DFT results

C1 Mn2 Sb1 in P6₃/mmc | LAK | magnetic moment 1.38 Bohr magnetons per atom
RbMgSb (rubidium magnesium antimonide) in P4/nmm | LDA (remark: without LO-TO splitting) | ω_max(Γ) 264 cm⁻¹
ZrSc7As4 in I-42m | r2SCAN | lowest zone-center optical phonon frequency (negative if imaginary) 112.3 cm⁻¹
CuNiSn intermetallic in P4/nmm | PBEsol | resistivity ρ at 300 K 8.2 micro-ohm cm
BaSb2Al2O7 in R32, -2.4% uniaxial strain along [11-20] | HSE06 | computed electronic band gap 4.41 eV
Ca4ZnCdAs4 in Cm | HSE06 | computed electronic band gap 1.61 eV
AgSi in P21/m | r2SCAN-L | DOS near E_F (about ±0.2 eV) 0.244 states/eV per atom | ⟨v_F⟩ 8.857 10⁵ m/s
Zr2InS4 in P2/m | HSE06 | formation enthalpy -1.48 eV per atom
VCu intermetallic in P4/nmm, pressure: 16 GPa | PBEsol | atomic volume 11.4 A^3/atom
Zr₃PtPd₂Al₃ intermetallic in P6̄2m | SevenNet-0 (machine-learned potential) | G_Hill 9.49 GPa | aggregate Young's modulus Y (VRH) 27.79 GPa | elastic stiffness coefficient c11 137.2 GPa | elastic stiffness coefficient c12 122.2 GPa | elastic stiffness coefficient c13 125.7 GPa | elastic stiffness coefficient c33 138.3 GPa
Ba2ZrPbO6 in Fm-3m, -0.5% uniaxial strain along [111] | r2SCAN (remark: without LO-TO splitting) | ω_max(Γ) 753 cm⁻¹
orthorhombic silicon disulfide in Ibam | r2SCAN+D3(BJ) | computed electronic band gap 3.14 eV
rhodium monoboride in P6₃/mmc | MS2 | DOS near E_F (about ±0.2 eV) 0.126 states/eV per atom
Ge1 Nb1 Si1 W1 in Pmm2 | LDA | DOS near E_F (about ±0.2 eV) 0.559 states/eV per atom
VWRhAu in Pmmm | HSE12 | incompressibility 272 GPa
C1 Ge1 Sn4 in Cm, pressure: 3 GPa | r2SCAN | atomic volume 24.6 A^3/atom
CdO in Pm-3n | r2SCAN | G_Hill 12.93 GPa | aggregate Young's modulus Y (VRH) 36.96 GPa | elastic stiffness coefficient c11 122.2 GPa | elastic stiffness coefficient c12 68.64 GPa | elastic stiffness coefficient c44 7.57 GPa
Ir1 P1 Sb1 in P2₁/c, (001) plane strained biaxially by -1.5% | r2SCAN | longest center-to-vertex distance in the P coordination polyhedron 2.530 Å | strain perpendicular to the (001) plane 0.802 %
Cd2 Hg2 S3 Te1 in Pc | Stillinger-Weber (force field) | atomic volume 27.0 A^3/atom
Mg2YRu2 in I4/mmm | r2SCAN | DOS near E_F (about ±0.2 eV) 0.665 states/eV per atom | spin polarisation near the Fermi level -54.55 % | maximum spin magnetic moment on a single atom 1.022 μ_B
Sc₅Co₄Ni intermetallic in P4/mmm | r2SCAN | atomic volume 15.5 A^3/atom
CdZn₃W₄O₁₆ (cadmium zinc tungsten oxide) in P2, (100) plane strained biaxially by -1% | r2SCAN | unit-cell parameter a 6.876 Å | cell parameter along the b axis 5.725 Å | unit-cell edge length c 6.856 Å | theoretical density 8.004 g/cm³ | nearest-neighbor distance averaged over all atoms 1.869 Å | d_min(O–first shell) 1.783 Å
H2 N1 Na1 in P4̄2₁m | HSE06+D3(BJ) | formation enthalpy -0.45 eV per atom [expt.: H2 N1 Na1 (rhombic, Fddd): formation enthalpy -124 kJ/mol (298 K)]
TiAgB (titanium silver boride) in Cmcm, (100) plane strained biaxially by -1.2% | r2SCAN (remark: doubtful) | E_strain 2.823 meV per atom